Q: What does transition-state theory on r2SCAN+rVV10 give for the reaction O-[C4H12NSi]* + MoO2Cl2 → O-MoO2Cl* + [C4H12NSi]Cl at a full inhibitor layer of bis(dimethylamino)dimethylsilane (bound by SiMe2(NMe2)2 + H* → SiC4H12N* + C2H7N; 1.7 per nm²), less one molecule per cell, on amorphous HfO2 with 6.7 OH per nm² (1.19 nm² cell, gas at 10 Pa) (remark: not checked against measurements; one patch of a glass that a learned potential made; with estimated vibrations)?
A: The log10 of the net turnover frequency in s⁻¹ at 250 °C, neglecting competing reactions is -5.3, the log10 of the net turnover frequency in s⁻¹ at 400 °C, neglecting competing reactions is -3.8 and the log10 of the net turnover frequency in s⁻¹ at 550 °C, neglecting competing reactions is -3.3.

Q: What does transition-state theory on optB88-vdW//r2SCAN+rVV10 give for the reaction O-H* + SiHCl3 → O-SiCl3* + H2 on amorphous Al2O3 with 7.2 OH per nm² (1.11 nm² cell, gas at 10 Pa) (remark: r2SCAN+rVV10 missed its lab check on sticking probabilities; a higher saddle may lie on the way; includes a surface proton's move; one patch of a glass that a learned potential made; other bonds change too; the slab has a lower form)?
A: The log10 of the net turnover frequency in s⁻¹ at 150 °C, neglecting competing reactions is 2.3, the log10 of the net turnover frequency in s⁻¹ at 250 °C, neglecting competing reactions is 1.6, the log10 of the net turnover frequency in s⁻¹ at 350 °C, neglecting competing reactions is 1.1 and the log10 of the net turnover frequency in s⁻¹ at 450 °C, neglecting competing reactions is 0.8.

Task: estimate the transition-state theory on HSE06-D3(BJ)//r2SCAN+rVV10 result for the reaction MoO2Cl2 → MoO2Cl* + Cl* at a full inhibitor layer of 3-hexyne (bound by hexyne + H* → C6H11*; 2.8 per nm²) on wurtzite-type CoO(0001) surface with a bridging OH coverage of 5.7 nm⁻² (model of the native oxide of Co) (1.40 nm² supercell, gas pressure 10 Pa) (remark: not checked against measurements; from a constrained structure, not a true saddle; other bonds change too; the top may be a constrained point on the way into the layer; with estimated vibrations).
Answer: log10 of the net turnover frequency in s⁻¹ at 250 °C, neglecting competing reactions -9.1, log10 of the net turnover frequency in s⁻¹ at 400 °C, neglecting competing reactions -7.3 and log10 of the net turnover frequency in s⁻¹ at 550 °C, neglecting competing reactions -6.0

Q: What does transition-state theory on r2SCAN+rVV10 give for the reaction [C6H15O3Si]* + HfCp2Me2 → Me* + [C6H15O3Si]Hf(C5H5)2Me* (HfCp2Me2 = bis(cyclopentadienyl)dimethylhafnium) at a full inhibitor layer of trimethoxy(propyl)silane (bound by Si(nPr)(OMe)3 → SiC6H15O3* + ½ H2; 1.9 per nm²) on pristine Ru(0001) (1.57 nm² supercell, gas pressure 10 Pa) (remark: not checked against measurements; an unconfirmed saddle; the product can fall back, so it assumes a further step that takes 1 s; with estimated vibrations)?
A: The log10 of the net turnover frequency in s⁻¹ at 150 °C, neglecting competing reactions is -10.4, the log10 of the net turnover frequency in s⁻¹ at 250 °C, neglecting competing reactions is -11.2 and the log10 of the net turnover frequency in s⁻¹ at 350 °C, neglecting competing reactions is -11.7.

Task: estimate the transition-state theory on r2SCAN+rVV10 result for the reaction HfCp(OMe)3 → C8H13HfO3* + H* (by C-H scission; HfCp(OMe)3 = (cyclopentadienyl)trimethoxohafnium) on pristine Cu(111) (0.88 nm² supercell, gas pressure 10 Pa) (remark: this method missed its lab check on sticking probabilities; assumes that the H is carried off; crowded by its periodic images).
Answer: log10 of the net turnover frequency in s⁻¹ at 150 °C, neglecting competing reactions 0.0, log10 of the net turnover frequency in s⁻¹ at 250 °C, neglecting competing reactions -0.6, log10 of the net turnover frequency in s⁻¹ at 350 °C, neglecting competing reactions -1.1 and log10 of the net turnover frequency in s⁻¹ at 450 °C, neglecting competing reactions -1.3

Task: estimate the transition-state theory on r2SCAN+rVV10 result for the reaction O-[C10H23Si]* + MoO2Cl2 → O-MoOCl2(O[C10H23Si])* at a full inhibitor layer of (dimethylamino)dimethyl(octyl)silane (bound by SiMe2(nOct)(NMe2) + H* → SiC10H23* + C2H7N; 2.8 per nm²) on a-SiO₂ slab with 4.1 surface OH per nm² (1.45 nm² supercell, gas pressure 10 Pa) (remark: not checked against measurements; an unconfirmed saddle; one patch of a glass that a learned potential made; the product can fall back, so it assumes a further step that takes 1 s; the slab has a lower form; with estimated vibrations).
Answer: log10 of the net turnover frequency in s⁻¹ at 250 °C, neglecting competing reactions -14.7, log10 of the net turnover frequency in s⁻¹ at 400 °C, neglecting competing reactions -12.5 and log10 of the net turnover frequency in s⁻¹ at 550 °C, neglecting competing reactions -12.6

Task: estimate the transition-state theory on HSE06-D3(BJ)//r2SCAN+rVV10 result for the reaction Mo(C6H6)(C6H6·H)* + H2 → MoH(C6H6)(C6H6·H)* + H* (with that H on an atom that held the fragment) on Mo(C₆H₆)₂-dosed a-Ta₂O₅, 4.7 OH/nm², i.e. O-H* + Mo(C₆H₆)₂ → O-Mo(C₆H₆)(C₆H₆·H)* (1.27 nm² supercell, gas pressure 10 Pa) (remark: not checked against measurements; a by-product's leaving isn't counted; a lower path may exist; a product has no bond to the surface, and might desorb; its electronic state is in doubt; one patch of a glass that a learned potential made; other bonds change too; the product can fall back, so it assumes a further step that takes 1 s; the slab has a lower form; with estimated vibrations).
Answer: log10 of the net turnover frequency in s⁻¹ at 150 °C, neglecting competing reactions -11.4, log10 of the net turnover frequency in s⁻¹ at 250 °C, neglecting competing reactions -9.3, log10 of the net turnover frequency in s⁻¹ at 350 °C, neglecting competing reactions -9.4 and log10 of the net turnover frequency in s⁻¹ at 450 °C, neglecting competing reactions -9.5

Task: estimate the transition-state theory on r2SCAN+rVV10 result for the reaction [C5H9O2]* + Mo(CO)6 → [C5H9O2]Mo(CO)5* + CO at a full inhibitor layer of pivalic acid (bound by tBuCOOH → C5H9O2* + ½ H2; 3.9 per nm²) on clean (100) surface of TiN (1.78 nm² supercell, gas pressure 10 Pa) (remark: not checked against measurements; from a constrained structure, not a true saddle; its electronic state is in doubt; the final products' energy is unknown; the reference layer relaxed to a lower form; with estimated vibrations).
Answer: log10 of the net turnover frequency in s⁻¹ at 150 °C, neglecting competing reactions -61.9, log10 of the net turnover frequency in s⁻¹ at 250 °C, neglecting competing reactions -50.4 and log10 of the net turnover frequency in s⁻¹ at 350 °C, neglecting competing reactions -42.6

Task: estimate the transition-state theory on rev-vdW-DF2//r2SCAN+rVV10 result for the reaction Ru(EtCp)2 → Ru(EtCp)* + EtCp* (Ru(EtCp)2 = bis(ethylcyclopentadienyl)ruthenium) at a full inhibitor layer of (dimethylamino)trimethylsilane (bound by SiMe3(NMe2) → SiC5H14N* + ½ H2; 2.0 per nm²), less one molecule per cell, on pristine Rh(111) (0.99 nm² supercell, gas pressure 10 Pa) (remark: not checked against measurements; crowded by its periodic images; from a constrained structure, not a true saddle; its electronic state is in doubt; r2SCAN+rVV10's magnetism here may be an artefact; with estimated vibrations).
Answer: log10 of the net turnover frequency in s⁻¹ at 150 °C, neglecting competing reactions -3.4, log10 of the net turnover frequency in s⁻¹ at 250 °C, neglecting competing reactions -3.0 and log10 of the net turnover frequency in s⁻¹ at 350 °C, neglecting competing reactions -2.8

Task: estimate the transition-state theory on optB88-vdW//r2SCAN+rVV10 result for the reaction C8H10N* + H2O → PhNMe2 + OH* at a full inhibitor layer of N,N-dimethylaniline (bound by PhNMe2 → C8H10N* + ½ H2; 2.0 per nm²) on pristine W(110) (1.48 nm² supercell, gas pressure 10 Pa) (remark: r2SCAN+rVV10 missed its lab check on layers' densities and losses; a higher saddle may lie on the way; a lower path may exist; the loss may only thin the layer).
Answer: log10 of the net turnover frequency in s⁻¹ at 150 °C, neglecting competing reactions -12.0, log10 of the net turnover frequency in s⁻¹ at 250 °C, neglecting competing reactions -9.6, log10 of the net turnover frequency in s⁻¹ at 350 °C, neglecting competing reactions -7.9 and log10 of the net turnover frequency in s⁻¹ at 450 °C, neglecting competing reactions -6.7

Q: What does transition-state theory on optB88-vdW//r2SCAN+rVV10 give for the reaction [C4H9S]* + MoCp2H2 → H* + [C4H9S]MoH(C5H5)2 (MoCp2H2 = bis(cyclopentadienyl)dihydridomolybdenum) at a full inhibitor layer of butanethiol (bound by BuSH → C4H9S* + ½ H2; 5.9 per nm²) on pristine Mo(110) (1.54 nm² supercell, gas pressure 10 Pa) (remark: not checked against measurements; a higher saddle may lie on the way; from a constrained structure, not a true saddle; the top may be a constrained point on the way into the layer; with estimated vibrations)?
A: The log10 of the net turnover frequency in s⁻¹ at 150 °C, neglecting competing reactions is -56.6, the log10 of the net turnover frequency in s⁻¹ at 250 °C, neglecting competing reactions is -46.0 and the log10 of the net turnover frequency in s⁻¹ at 350 °C, neglecting competing reactions is -38.8.

Task: estimate the transition-state theory on optB88-vdW//r2SCAN+rVV10 result for the reaction Si-H* + Mo(NtBu)2(NMe2)2 → Si-(Mo(NtBu)2(NMe2)2·H)* (Mo(NtBu)2(NMe2)2 = bis(tert-butylimido)bis(dimethylamido)molybdenum) on Si(100) (2×1) reconstructed surface with every dimer atom capped by one H (2.36 nm² supercell, gas pressure 10 Pa) (remark: r2SCAN+rVV10 missed its lab check on sticking probabilities; the product can fall back, so it assumes a further step that takes 1 s; with estimated vibrations).
Answer: log10 of the net turnover frequency in s⁻¹ at 150 °C, neglecting competing reactions -9.9, log10 of the net turnover frequency in s⁻¹ at 250 °C, neglecting competing reactions -11.0, log10 of the net turnover frequency in s⁻¹ at 350 °C, neglecting competing reactions -11.7 and log10 of the net turnover frequency in s⁻¹ at 450 °C, neglecting competing reactions -12.2

Q: What does transition-state theory on optB88-vdW//r2SCAN+rVV10 give for the reaction N-H* + HfCp(NMe2)3 → N-Hf(C5H5)(NMe2)2* + HNMe2 (HfCp(NMe2)3 = (cyclopentadienyl)tris(dimethylamido)hafnium) at a full inhibitor layer of octylphosphonic acid (bound by OctPO3H2 + NH2* → PC8H18O3* + NH3; 4.3 per nm²) on amorphous Si3N4 with 4.3 NH2 and 4.3 NH per nm² (1.16 nm² cell, gas at 10 Pa) (remark: not checked against measurements; from a constrained structure, not a true saddle; its edge-sharing tetrahedra may be unusually reactive; one patch of a glass that a learned potential made; other bonds change too; the final products' energy is unknown; the slab has a lower form; with estimated vibrations)?
A: The log10 of the net turnover frequency in s⁻¹ at 150 °C, neglecting competing reactions is -171.0, the log10 of the net turnover frequency in s⁻¹ at 250 °C, neglecting competing reactions is -139.1 and the log10 of the net turnover frequency in s⁻¹ at 350 °C, neglecting competing reactions is -117.5.

Q: What does transition-state theory on rev-vdW-DF2//r2SCAN+rVV10 give for the reaction HfCp2Cl2 → C10H9Cl2Hf* + H* (by C-H scission, with the H going to the surface's N; HfCp2Cl2 = dichlorobis(cyclopentadienyl)hafnium) on clean c-TaN(100), distorted (1.54 nm² supercell, gas pressure 10 Pa) (remark: this method missed its lab check on sticking probabilities; a structure isn't fully relaxed; its electronic state is in doubt; the ideal slab's distortion is peculiar to this cell; the product can fall back, so it assumes a further step that takes 1 s; with estimated vibrations)?
A: The log10 of the net turnover frequency in s⁻¹ at 150 °C, neglecting competing reactions is -3.1, the log10 of the net turnover frequency in s⁻¹ at 250 °C, neglecting competing reactions is -2.5, the log10 of the net turnover frequency in s⁻¹ at 350 °C, neglecting competing reactions is -2.1 and the log10 of the net turnover frequency in s⁻¹ at 450 °C, neglecting competing reactions is -2.0.

Q: What does transition-state theory on r2SCAN+rVV10 give for the reaction O-[C3H9Si]* + MoO2Cl2 → O-MoOCl2(O[C3H9Si])* at a full inhibitor layer of (dimethylamino)trimethylsilane (bound by SiMe3(NMe2) + H* → SiC3H9* + C2H7N; 2.8 per nm²) on hydroxylated w-ZnO(0001) with 5.6 bridging OH nm⁻² (1.44 nm² supercell, gas pressure 10 Pa) (remark: not checked against measurements; from a constrained structure, not a true saddle; other bonds change too; the polar slab has an unscreened field; the top may be a constrained point on the way into the layer; with estimated vibrations)?
A: The log10 of the net turnover frequency in s⁻¹ at 250 °C, neglecting competing reactions is -8.5, the log10 of the net turnover frequency in s⁻¹ at 400 °C, neglecting competing reactions is -6.9 and the log10 of the net turnover frequency in s⁻¹ at 550 °C, neglecting competing reactions is -6.0.

Q: What does transition-state theory on optB88-vdW//r2SCAN+rVV10 give for the reaction Si-H* + B2H6 → Si-B2H5* + H2 on Si₀.₅Ge₀.₅(100)-(2×1) with the dangling bond of each dimer atom saturated by one H (1.22 nm² supercell, gas pressure 10 Pa) (remark: r2SCAN+rVV10 missed its lab check on sticking probabilities; an approximate top, which may be no true saddle; one random arrangement of the alloy; with estimated vibrations)?
A: The log10 of the net turnover frequency in s⁻¹ at 150 °C, neglecting competing reactions is -15.8, the log10 of the net turnover frequency in s⁻¹ at 250 °C, neglecting competing reactions is -12.4, the log10 of the net turnover frequency in s⁻¹ at 350 °C, neglecting competing reactions is -10.0 and the log10 of the net turnover frequency in s⁻¹ at 450 °C, neglecting competing reactions is -8.3.